First-principles data

1. CdBeSSe (space group P-4m2): PET-MAD-S 1.6 (machine-learned potential) incompressibility 68 GPa
2. A15 V<sub>3</sub>Sb: PET-OMat-S (machine-learned potential) (remark: without LO-TO splitting) top zone-centre optical mode 266 cm^-1
3. magnesium selenate (space group I-4), +0.75% isotropic strain within the (001) plane: MS0 strain energy -0.014 meV atom⁻¹, mean in-plane stress σ<sub>∥</sub> (positive = tensile) 0.115 GPa
4. BaSrPdAg (space group F-43m): r2SCAN meta-GGA room-temperature resistivity 28.1 uOhm cm
5. Rh<sub>2</sub>Cu<sub>3</sub> (space group R-3m): r2SCAN meta-GGA unit-cell edge length a 2.630 Å, cell length c 31.46 Å, mass density 10.48 g/cm3, average nearest-neighbor distance 2.558 Å, shortest Rh nearest-neighbour distance 2.627 Å, d<sub>max</sub> from Rh to its first coordination shell 2.673 Å
6. Ru2CuAl (space group P4/mmm): r2SCAN meta-GGA (remark: without LO-TO splitting) top zone-centre optical mode 349 cm^-1
7. Au<sub>2</sub>AgIn (space group I4/mmm): GGA-PBEsol (remark: without LO-TO splitting) top zone-centre optical mode 146 cm^-1
8. SnB<sub>2</sub>TiS<sub>6</sub> (space group R-3), +1% isotropic strain within the (0001) plane: HSE06 hybrid DFT strain component in the direction normal to (0001) -1.309 %